We ran a mean-field microkinetic model on rev-vdW-DF2 (worse than guessing on published processes) on Ni(acac)2/HI thermal ALD of Ni on the Ni(111) substrate with an extra H2 step ending each cycle (doses: 10 Pa for 2 s then 100 Pa for 10 s then 100 Pa for 10 s, with 5 s purges, acac: acetylacetonate) (remark: this model missed its lab check; may miss an oxide, with no Hubbard U; the model has no sink for the precursor's carbon, so any that stays limits growth; etching; that may be false, as this functional puts deposition too far uphill) and found that its net Ni atom uptake per ALD cycle at 400 °C is -1.1 atoms/nm².